When the (001) surface of Ba2Cu2CrF12 [P-1] (ending in F over F) is calculated with r²SCAN, the vertical relaxation of surface fluorine (negative towards the centre of the slab) is -0.20 Å.

We ran HSE on interstitial As in Ca2MgAs2 [Cmc21] and found that its charge-state transition level (2+/1+) referenced to the VBM is 0.00 eV, its charge-state transition level (2+/1+) under the CBM is 1.89 eV, its charge-state transition level (1+/1−) referenced to the VBM is 0.82 eV and its charge-state transition level (1+/1−) under the CBM is 1.08 eV.